With r²SCAN, we obtain for the inversion domain boundary of Holt's type on (10-10) in GaN (P63mc) (after sliding sideways from the ideal structure) (remark: not checked against measurements) a planar fault energy of 3630 mJ/m².

Calculations on the (111) ISF in gallium(III) antimonide (GaSb) (F-43m) (free-electron density of 10×10²⁰ /cm³) with HSE06 on r2SCAN geometries (remark: not checked against measurements) yield a planar fault energy of 35.7 mJ/m².

With HSE06 on r2SCAN geometries, we obtain for the (110) APB in aluminium antimonide (AlSb) (F-43m) (ε_⊥ = −3% (tension positive), energies as enthalpies at the resulting constant normal stress) (remark: not checked against measurements) a planar fault energy of 449 mJ/m².

Calculations on the (111) ISF in aluminium arsenide (AlAs) (F-43m) (ε_xx = ε_yy = +2%, with x and y in the plane) with HSE06 on r2SCAN geometries (remark: not checked against measurements) yield a planar fault energy of 32.2 mJ/m².

With LDA on r2SCAN geometries, we obtain for the intrinsic I_1 fault on the (0001) plane in aluminium nitride (AlN) (P63mc) (free-electron density of 2×10²⁰ /cm³) (remark: not checked against measurements) a planar fault energy of 70.9 mJ/m².

With PBEsol on r2SCAN geometries, we obtain for the coherent twin boundary on (111) in GaAs (F-43m) (a rotation twin, under 3% tensile strain along the plane's normal, counting the work against that constant stress) (remark: not checked against measurements) a planar fault energy of 17.8 mJ/m².

Calculations on the intrinsic stacking fault on (111) in Ag (Fm-3m) (under 2% compressive biaxial strain in the plane) with RPBE on r2SCAN geometries (remark: not checked against measurements) yield a planar fault energy of 9.5 mJ/m².

Calculations on the (0001) ESF in beryllium (Be) (P63/mmc) with RPBE on r2SCAN geometries (remark: not checked against measurements) yield a planar fault energy of 797 mJ/m².

With PBEsol on r2SCAN geometries, we obtain for the I1 stacking fault on (0001) in Cd (P63/mmc) (remark: not checked against measurements) a planar fault energy of 33.3 mJ/m².

With PBEsol on r2SCAN geometries, we obtain for the (111) intrinsic stacking fault in a zinc-blende In0.75Ga0.25P random alloy (solute atoms not allowed to segregate) (remark: the same calculation in r2SCAN missed its lab check) an areal fault energy of 21.1 mJ/m².

Calculations on the twin lamella three spacings thick on (111) in Ru (Fm-3m) (both faces together) with PBEsol on r2SCAN geometries (remark: not checked against measurements) yield a planar fault energy of -518 mJ/m².

With HSE06 on r2SCAN geometries, we obtain for the (111) ISF in indium monophosphide (InP) (F-43m) (short supercell) (remark: the same calculation in r2SCAN missed its lab check on alloys) a planar fault energy of 16.4 mJ/m².